Computed values

compound & symmetry & method & electronic density of states near the Fermi level (within about 0.2 eV) [states/eV per atom] \\
\hline
Ru$_{2}$Al$_{3}$ & P-3m1 & LDA & 0.378 \\